Compound, Symmetry, Method, Compression modulus [GPa]
tetragonal FeCr₂CSn, "P4/mmm, tetragonal", MACE-MPA-0 (machine-learned potential), 141
Mg2CdZnO4, R-3m, DFT-PBEsol, 161
rhombohedral Pt₃CuAl₄ intermetallic, "R3, rhombohedral", PET-OMat-S (machine-learned potential), 166
orthorhombic magnesium zinc zirconium oxide MgZnZr₄O₁₀, "Amm2, orthorhombic", DFT-r2SCAN, 157